r²SCAN with HSE06 band edges run on Mg2GeO4 (space group Fd-3m), interstitial Ge (remark: further charges may be stable) finished: ZPL energy for electron capture by the +4 charge state = 2.87 eV, relaxation energy E_rel (electron capture, initial charge +4) = 1.55 eV, mean energy of the phonons coupled to electron capture by a center of charge +4 = 34 meV, classical barrier height Eb for radiationless electron capture at defect charge +4 = 0.28 eV, PL band maximum ħω_max for radiative capture of a CBM electron in charge state +4 = 1.32 eV, FWHM at room temperature of the luminescence from electron capture by a centre of charge +4 = 0.71 eV